Calculations on rhombohedral Sc8Ge3Te4S (R-3m, rhombohedral) with r²SCAN yield a worst-axis resistivity scaling figure of merit ρ0 × λ of 35.0 ×10⁻¹⁶ Ω m².
Calculations on hexagonal GaRuNb (P63/mmc, hexagonal) with r²SCAN yield a worst-axis resistivity scaling figure of merit ρ0 × λ of 10.6 ×10⁻¹⁶ Ω m².